According to DFT-PBEsol, Sc2FeCo3 (R-3m) (remark: without LO-TO splitting) has a highest Γ-point phonon frequency of 341 1/cm.
According to r2SCAN0, SbGaO2Se (P4mm) has an onset energy of strong light absorption (abs. coeff. 10/μm) of 3.855 eV, a reflectance R at λ = 589 nm of 20.80 %, an optical constant n at 589 nm of 2.677, an optical extinction coefficient at a wavelength of 589 nm of 0.000, an optical constant n at 193 nm of 2.583 and an optical extinction coefficient at a wavelength of 193 nm of 1.772.